First-principles data

Hf6Ni2CO (C2/m) by PBEsol → polycrystalline longitudinal elastic wave velocity vl 4.773 km s⁻¹, transverse sound velocity vt of the polycrystalline aggregate 2.660 km s⁻¹, θD from elastic constants 354.5 K
cubic SrAgBi (F-43m) by SevenNet-l3i5 (machine-learned potential) → polycrystalline longitudinal elastic wave velocity vl 2.840 km s⁻¹, transverse sound velocity vt of the polycrystalline aggregate 1.271 km s⁻¹, θD from elastic constants 135.6 K
orthorhombic Zr₄C₂NO (Cmmm) by HSE06 → polycrystalline longitudinal elastic wave velocity vl 8.163 km s⁻¹, transverse sound velocity vt of the polycrystalline aggregate 4.912 km s⁻¹, θD from elastic constants 699.2 K
tetragonal W₂Ir₃RhAl₂ (I4mm) by PBEsol → polycrystalline longitudinal elastic wave velocity vl 5.640 km s⁻¹, transverse sound velocity vt of the polycrystalline aggregate 3.254 km s⁻¹, θD from elastic constants 446.6 K
Fe4Pt2Pd3 (C2/m) by PBEsol → polycrystalline longitudinal elastic wave velocity vl 5.087 km s⁻¹, transverse sound velocity vt of the polycrystalline aggregate 2.630 km s⁻¹, θD from elastic constants 368.2 K
cubic Ca₂MgMoO₆ (Fm-3m) by HSE06 → polycrystalline longitudinal elastic wave velocity vl 7.969 km s⁻¹, transverse sound velocity vt of the polycrystalline aggregate 4.529 km s⁻¹, θD from elastic constants 660.4 K
Cr2AgS4 (C2/m) by PBEsol → polycrystalline longitudinal elastic wave velocity vl 4.475 km s⁻¹, transverse sound velocity vt of the polycrystalline aggregate 2.009 km s⁻¹, θD from elastic constants 260.6 K
monoclinic Co₂Pt₄Ni₃ (C2/m) by PBEsol → polycrystalline longitudinal elastic wave velocity vl 4.857 km s⁻¹, transverse sound velocity vt of the polycrystalline aggregate 2.381 km s⁻¹, θD from elastic constants 341.0 K
monoclinic Al₃Ga₃N₂P₃As (Cm) by PET-OMat-S+D3(BJ) (machine-learned potential) → polycrystalline longitudinal elastic wave velocity vl 6.603 km s⁻¹, transverse sound velocity vt of the polycrystalline aggregate 3.742 km s⁻¹, θD from elastic constants 482.1 K
zinc blende AlP by PET-MAD-S 1.6 (machine-learned potential) → polycrystalline longitudinal elastic wave velocity vl 7.811 km s⁻¹, transverse sound velocity vt of the polycrystalline aggregate 4.504 km s⁻¹, θD from elastic constants 543.8 K [experiment: Debye temperature 687 K (300 K)]
NbTaMo7 (Fmm2) by PBEsol → polycrystalline longitudinal elastic wave velocity vl 6.134 km s⁻¹, transverse sound velocity vt of the polycrystalline aggregate 3.244 km s⁻¹, θD from elastic constants 430.6 K
cubic PtSbAs (P2₁3) by PET-MAD-S 1.6 (machine-learned potential) → polycrystalline longitudinal elastic wave velocity vl 4.339 km s⁻¹, transverse sound velocity vt of the polycrystalline aggregate 2.472 km s⁻¹, θD from elastic constants 298.3 K
La4Ir4Zn3Pd (P2/m) by PBEsol → polycrystalline longitudinal elastic wave velocity vl 3.931 km s⁻¹, transverse sound velocity vt of the polycrystalline aggregate 1.823 km s⁻¹, θD from elastic constants 230.7 K
GaAl4PSb4 (Imm2) by PBEsol → polycrystalline longitudinal elastic wave velocity vl 4.831 km s⁻¹, transverse sound velocity vt of the polycrystalline aggregate 2.724 km s⁻¹, θD from elastic constants 300.2 K
monoclinic NbCrB₈ (C2/m) by PBEsol → polycrystalline longitudinal elastic wave velocity vl 10.90 km s⁻¹, transverse sound velocity vt of the polycrystalline aggregate 6.820 km s⁻¹, θD from elastic constants 1111 K
tetragonal ordered Cs₀.₇₅K₀.₂₅NaSe₀.₅Te₀.₅ (I4mm) by PBEsol → polycrystalline longitudinal elastic wave velocity vl 2.830 km s⁻¹, transverse sound velocity vt of the polycrystalline aggregate 1.552 km s⁻¹, θD from elastic constants 157.9 K
orthorhombic SrCa₂PdAl₃Ge₂ (Amm2) by HSE06 → polycrystalline longitudinal elastic wave velocity vl 5.441 km s⁻¹, transverse sound velocity vt of the polycrystalline aggregate 3.316 km s⁻¹, θD from elastic constants 393.1 K
tetragonal AlGaTe₅ (I-4) by LDA → polycrystalline longitudinal elastic wave velocity vl 3.072 km s⁻¹, transverse sound velocity vt of the polycrystalline aggregate 1.922 km s⁻¹, θD from elastic constants 204.9 K
monoclinic AlGa₃N₃P (Pm) by SevenNet-l3i5 (machine-learned potential) → polycrystalline longitudinal elastic wave velocity vl 6.356 km s⁻¹, transverse sound velocity vt of the polycrystalline aggregate 3.426 km s⁻¹, θD from elastic constants 480.4 K
Sc4AsP2Se (P4/mmm) by HSE06 → polycrystalline longitudinal elastic wave velocity vl 6.738 km s⁻¹, transverse sound velocity vt of the polycrystalline aggregate 4.040 km s⁻¹, θD from elastic constants 495.4 K
rhombohedral Ta₃V₃CrGa (R3) by PBEsol → polycrystalline longitudinal elastic wave velocity vl 5.204 km s⁻¹, transverse sound velocity vt of the polycrystalline aggregate 2.681 km s⁻¹, θD from elastic constants 364.7 K
orthorhombic LaYCu₄Si₄ (Cmmm) by PBEsol → polycrystalline longitudinal elastic wave velocity vl 6.057 km s⁻¹, transverse sound velocity vt of the polycrystalline aggregate 3.539 km s⁻¹, θD from elastic constants 464.4 K
triclinic ordered Mg₀.₅Zn₁.₅GaPN₄ (P1) by PBEsol → polycrystalline longitudinal elastic wave velocity vl 7.801 km s⁻¹, transverse sound velocity vt of the polycrystalline aggregate 4.339 km s⁻¹, θD from elastic constants 653.4 K
orthorhombic ordered PbSbO₂I₀.₅Cl₀.₅ (Amm2) by PBEsol → polycrystalline longitudinal elastic wave velocity vl 3.219 km s⁻¹, transverse sound velocity vt of the polycrystalline aggregate 1.767 km s⁻¹, θD from elastic constants 215.7 K